(101)-oriented α-cristobalite SiO2 with a single-silanol surface concentration of 4.9 × 10¹⁴ cm⁻², O atom (in C9H17N2O3Zr; bonded to C and O; accepting an H bond from O) of the adsorbed product of the step O-Zr(C5H5)(NMe2)2* + O3 → O-Zr(C5H5)(NMe2)(NMeCH2-OOOH)* (earlier: ZrCp(NMe2)3 binds at O-H and loses NMe2 as HNMe2), coverage 0.61 per nm² by r2SCAN on r2SCAN+rVV10 geometries (remark: the product may have lower forms; less sure, as electrons probably drifted into a level that the hole pulls down) → Bader charge of O with the core hole (hole charge included) -0.36 e, Bader electron gain ΔN of the adsorbate in response to core ionization (overestimates the transferred charge) 0.11